PET-OMat-S+D3(BJ) (machine-learned potential) predicts that a Cu(Zn) center in ordered Mg0.75Zn0.25O (P-43m, #215) (sublattice concentration 1/4) has a substitution energy of 2.68 eV. BEEF-vdW gives an As(N) center (site 2 of 3) in In4N3P (Pm, #6) (sublattice concentration 1/12) (remark: doubtful: it includes the strain energy of another functional's geometry) a substitution energy of 0.17 eV. rVV10 gives a Ta(Zr) center (site 2 of 2) in Zr2WMoS8 (Pm, #6) (sublattice concentration 1/8) a substitution energy of 0.58 eV. SOGGA gives a Rh(Ir) center (site 1 of 2) in NbWIr3Co3 (Amm2, #38) (sublattice concentration 1/12) (remark: doubtful: it includes the strain energy of another functional's geometry) a substitution energy of 0.15 eV. r²SCAN predicts that an Ag(Cu) center in Ba2IrCu (R3m, #160) (sublattice concentration 1/7) has a substitution energy of 0.19 eV. r²SCAN predicts that a Mo(W) center (site 3 of 3) in W5Al2C3 (R-3m, #166) (sublattice concentration 1/20) (remark: doubtful: the cells may differ in a second way, such as a distortion that only some of them made, so their differences needn't come from the stated change) has a substitution energy of -0.88 eV. r²SCAN gives a Ru(Fe) center in FeCoPt2 (Cmmm, #65) (sublattice concentration 1/8) a substitution energy of 1.02 eV. LDA predicts that Pb substituting for Ni in NiSi2 (Fm-3m) (1 in 16) (remark: doubtful: it includes the strain energy of another functional's geometry) has a substitution energy of 6.48 eV.